{"compound": "polar orthorhombic (Pca21) Hf0.5Zr0.5O2 with Se on 3.12% of the anion sites", "system": "stress-free, one quasi-random Hf16Zr16O62Se2 cell", "method": "LDA", "remark": "not checked against measurements", "lattice constant a [Å]": 5.235, "lattice constant b [Å]": 5.043, "lattice constant c [Å]": 5.032}
{"compound": "O-covered Ir(111) (0.25 ML, fcc sites, 2×2)", "system": "surface Ir atom (bonded to 9 Ir, and to O of the adsorbate; 1.2 Å below the adsorbate-free surface's top heavy atom) beside intact adsorbed Mo(CO)6, coverage 0.98 per nm²", "method": "PBEsol ΔSCF on r²SCAN+rVV10 geometries", "remark": "its lab check passed, but had no case like this; partly dissociated, with a bond stretched by over 18%; at best metastable, as a reacted form is lower; a bond of the surface opens", "core-level Ir 4f7/2 binding energy (from the Fermi level, calibrated to one measured line) [eV]": 60.41, "core-level Ir 4f7/2 binding-energy shift (relative to the substrate's own line) [eV]": -0.40}
{"compound": "surface reaction Mo(CH2CHCH2)2* + O* ⟶ Mo(CH2CHCH2)(CH2CHCH)* + OH* on the Mo(110) slab", "method": "optB88-vdW//rev-vdW-DF2", "remark": "this method puts whole depositions too far uphill", "reaction energy (each species adsorbed separately) [eV]": 1.02}
{"compound": "β-Si3N4(0001) with 6.0 F and 6.0 NH per nm²", "system": "recoil ejection of N from the surface, kick along the outward normal to the N atom, which has 3 N-Si bonds to the surface and lies 1.13 Å below the highest atom, 1.50 nm² cell at 0 K", "method": "PBEsol on r²SCAN geometries", "remark": "not checked against measurements", "frozen-atom removal energy (to take neutral N far away with every atom frozen) [eV]": 11.85}